CaLiSb2 [I4/mmm], on the lattice of CaMgSb2
functional: PET-OMAD-S (machine-learned potential)
c11: 39.39 GPa
c12: 44.59 GPa
c13: 21.50 GPa
c33: 24.65 GPa
c44: 13.04 GPa

Sc2Ag2Cu2MgIn [No. 115]
functional: PET-MAD-S 1.6 (machine-learned potential)
lowest optical phonon frequency at Γ (imaginary shown as negative): 25.75 cm⁻¹